Calculated properties

crystal, symmetry, theory, average volume per atom [Å³ per atom]
Ti2NbB4, No. 71, PBEsol, 9.8
Rh5Sn, C2/m, PBEsol, 14.5